{"formula": "initially bare Al(110), then modified (added F: 8.9 per nm²)", "case": "recoil ejection of AlF from the surface, kick along the outward normal to the group AlF as a whole, which has 4 Al-F and 1 Al-Al bonds to the surface and whose Al lies 1.43 Å below the highest atom, 0.90 nm² cell at 0 K, one trajectory after a recoil of 11.63 eV", "xc": "r2SCAN molecular dynamics", "maximum atomic displacement in the slab as the AlF clears the surface [angstrom]": 5.55}